DFT results

Compound, Space group, System, Theory, Remark, Result
BaPt2, Fd-3m, -, r²SCAN, -, calculated bandgap energy 0.00 eV
TaMnCoAl, "F-43m, No. 216", -, r²SCAN, -, net spin moment 0.00 μ_B/atom
La2IBr2, "C2/m, No. 12", -, r²SCAN, -, ε∞ (r2SCAN) 9.82
Sr4AgPSe2, "Cmcm, No. 63", nonmagnetic calculation, r²SCAN, -, density ρ 4.29 g/cm^3; cohesive energy 3.86 eV per atom; density of states at the Fermi energy 0.23 per eV per atom
LuPaRh2, P21/c, -, GGA-PBEsol, -, elastic bulk modulus 131 GPa; modulus of rigidity (G) 38 GPa; E 103 GPa
Li2Fe2NbO6, "P1, No. 1", -, r2SCAN+U, -, average volume per atom 10.0 A^3/atom
NaCaSb, "Pnma, No. 62", -, r²SCAN, -, average volume per atom 29.1 A^3/atom
Na5Mn24O48, P4/m, element: Na, r²SCAN, -, binding energy averaged over all Na atoms in the crystal 2.90 eV per atom; mean deinsertion voltage from the starting composition to the Na-free host 2.90 V; (V_filled − V_empty)/V_empty for Na insertion 1.1 %; decomposition energy after full sodium extraction (negative if stable) 15 meV/atom; maximum lattice strain upon complete sodium deintercalation 0.7 %
Li3NiCoMnO6, C2, -, r2SCAN+U, -, degree of spin polarisation of a current flowing in the best direction 0.0 %; max. AM spin splitting 0.00 eV; mean altermagnetic spin-splitting energy ⟨ΔE⟩ 0.000 eV
Y2Mg7S10, "C2/m, No. 12", -, HSE, -, net spin moment 0.00 μ_B/atom
SrMo6Se2S6, "R-3, No. 148", -, r²SCAN, the magnetic order is undecided, largest atomic magnetic moment 0.15 μB; μ0M 0.07 T; absolute value of the spin polarization at EF 1 %; energy of the lowest non-ferromagnetic order relative to the ferromagnetic state 4.1 meV per magnetic atom
Hf2TeBr6, P-1, -, r2SCAN+rVV10, -, first-stage gravimetric bromine release capacity 4.1 %
Li2MnAuF8, "P-1, No. 2", -, r2SCAN+U+rVV10, the magnetic order is undecided, largest atomic magnetic moment 3.23 μB; μ0M 0.00 T; energy of the lowest non-ferromagnetic order relative to the ferromagnetic state 0.0 meV per magnetic atom
ScZr2Ni9, P63/mmc, -, r²SCAN, -, heat of formation -0.41 eV per atom
CsBiHf2O6, "R3m, No. 160", -, r2SCAN+rVV10, -, density ρ 8.77 g/cm^3; energy above the convex hull of competing phases 76 meV/atom; cohesive energy 6.22 eV per atom
CrTiO4, "I41md, No. 109", -, r²SCAN, -, largest atomic magnetic moment 1.78 μB; μ0M 0.39 T; absolute value of the spin polarization at EF 100 %; energy of the lowest non-ferromagnetic order relative to the ferromagnetic state 18 meV per magnetic atom
Cs2RbCaF5, "Pmm2, No. 25", -, r²SCAN, -, calculated bandgap energy 6.16 eV
Ni2Ga3, "P-3m1, No. 164", -, GGA-PBE, -, density ρ 7.66 g/cm^3; energy above the convex hull of competing phases -31 meV/atom; cohesive energy 3.88 eV per atom; density of states at the Fermi energy 0.29 per eV per atom
Fe2RhPd, "I4/mmm, No. 139", -, r²SCAN, -, average volume per atom 13.6 A^3/atom
RuRh4Ga5, "C2/m, No. 12", -, r²SCAN, -, calculated bandgap energy 0.00 eV
RbBa2Ta3O10, "Amm2, No. 38", -, r²SCAN, -, calculated bandgap energy 2.52 eV
ScHfFe4, F-43m, "double counting: fixed, kelvin: 600", "PBEsol+DMFT at 600 K with a fixed double counting, paramagnetic", -, "DMFT gap in the paramagnetic phase 0.0 eV; mass enhancement m*/m from DFT+DMFT 2.3; linear specific-heat coefficient γ (DMFT, per f.u.) 42.4 mJ/(mol K²); largest dynamically screened local magnetic moment along a single axis in the paramagnetic phase (DMFT) 1.0 μB; highest DMFT-calculated instantaneous local moment along the quantization axis 2.04 μB"
TlNbO4, "P2/c, No. 13", -, r2SCAN+rVV10, -, modulus of rigidity (G) 50 GPa; E 136 GPa
oxovanadium(V) phosphate, "P4/n, No. 85", -, r2SCAN+rVV10, -, bulk modulus K 50 GPa
layered hexagonal MgMoN2, -, -, GGA-PBE, -, net spin moment 0.00 μ_B/atom
Ti7Ta2C6, "R-3, No. 148", -, r²SCAN, -, heat of formation -0.82 eV per atom
KCu2AuF8, C2/m, bands: pbesol, GGA-PBEsol, -, W (frontier d-orbital bandwidth) 1.32 eV; largest transfer integral within the frontier d-band manifold 0.176 eV; spread of the on-site energies of the frontier d orbitals 0.00 eV
AlV2S4, I41/amd, -, r²SCAN, -, heat of formation -1.28 eV per atom
CsCuF4, I4/mcm, -, r²SCAN, -, density ρ 4.81 g/cm^3; energy above the convex hull of competing phases -20 meV/atom; cohesive energy 3.55 eV per atom
MoSeCl3, C2/c, -, GGA-PBE, -, largest atomic magnetic moment 0.76 μB; μ0M 0.00 T; energy of the lowest non-ferromagnetic order relative to the ferromagnetic state -20 meV per magnetic atom
Fe3OsSb8, P2/m, -, r²SCAN, the magnetic order is undecided, net spin moment 0.00 μ_B/atom
NaScSe2, "Pmmn, No. 59", -, r²SCAN, -, net spin moment 0.00 μ_B/atom